Calculated properties

At the DFT (r2SCAN) level, ordered NaBr0.5Cl0.5 (P4/mmm) shows a ρ of 2.777 g cm⁻³, a mean nearest-neighbor separation of 2.887 Å, a mean Br–neighbor distance (6 nearest neighbors) of 2.889 Å and a mean Cl–neighbor distance (6 nearest neighbors) of 2.889 Å.